Simulation summary

Q: What does r²SCAN+SOC give for a (110) slab of ScHfIr2 intermetallic (P4/mmm, No. 123) (8.8 Å film) (remark: doubtful)?
A: The density of states within about 0.2 eV of the Fermi level is 0.603 states/eV per atom.

Q: What does HSE give for the (100) surface of In5PAs4 (I4/mmm) (4.0 Å film)?
A: The density of states within about 0.2 eV of the Fermi level is 0.199 states/eV per atom.

Task: estimate the GGA-PBEsol result for the (100) surface of V8AlGe2 (C2/m) (10.8 Å film).
Answer: density of states within about 0.2 eV of the Fermi level 0.883 states/eV per atom

Task: estimate the rMS-RPBEl result for a (110) slab of TaNbMoCr intermetallic (F-43m, No. 216) (8.9 Å film).
Answer: density of states within about 0.2 eV of the Fermi level 1.056 states/eV per atom

Task: estimate the r²SCAN result for a (10-10) slab of tantalum niobium nitride TaNbN2 (P-62m, No. 189) (5.9 Å film) (remark: doubtful).
Answer: density of states within about 0.2 eV of the Fermi level 0.589 states/eV per atom

Q: What does LDA give for CrRh3 intermetallic (Pm-3m, No. 221)?
A: The density of states within about 0.2 eV of the Fermi level is 0.980 states/eV per atom, the mean Fermi velocity is 4.645 10⁵ m/s, the spin polarisation near the Fermi level is 39.93 % and the largest spin moment on one atom is 1.518 μB.

Q: What does GGA-PBEsol give for the (110) surface of ZrIrCoZn (F-43m) (8.7 Å film)?
A: The density of states within about 0.2 eV of the Fermi level is 0.639 states/eV per atom.

Task: estimate the GGA-PBEsol result for a (010) slab of IrCu intermetallic (C2/m, No. 12) (8.0 Å film).
Answer: density of states within about 0.2 eV of the Fermi level 1.041 states/eV per atom

Task: estimate the LDA result for the (10-10) surface of YNi2In (P63/mmc) (7.5 Å film).
Answer: density of states within about 0.2 eV of the Fermi level 0.723 states/eV per atom

Q: What does r²SCAN give for a (100)-oriented film of Sr4Sb2N (about 10 Å thick (on the ordered crystal's own axes))?
A: The density of states within about 0.2 eV of the Fermi level is 1.031 states/eV per atom.

Q: What does vdW-DF2 give for the lanthanum palladium silicide LaPdSi (I4_1md, No. 109)?
A: The density of states within about 0.2 eV of the Fermi level is 0.609 states/eV per atom.

Q: What does GGA-PBEsol give for La3Ru2Cu4 intermetallic (C2/m, No. 12)?
A: The density of states within about 0.2 eV of the Fermi level is 0.621 states/eV per atom.

Task: estimate the r²SCAN+SOC result for a (100) slab of tungsten boride W2B3 (Imm2, No. 44) (4.5 Å film).
Answer: density of states within about 0.2 eV of the Fermi level 0.388 states/eV per atom

Task: estimate the HISS result for a (001) slab of barium tantalum oxide Ba2TaO4 (I4/mmm, No. 139) (6.6 Å film).
Answer: density of states within about 0.2 eV of the Fermi level 0.282 states/eV per atom

Q: What does rVV10 give for a two-dimensional structure of ZrTiSe2Te2 (P2/m, No. 10) (3 layers)?
A: The density of states within about 0.2 eV of the Fermi level is 0.304 states/eV per atom.

Task: estimate the vdW-DF-cx result for the (100) surface of LaPdGeP (P4/nmm) (6.2 Å film).
Answer: density of states within about 0.2 eV of the Fermi level 0.568 states/eV per atom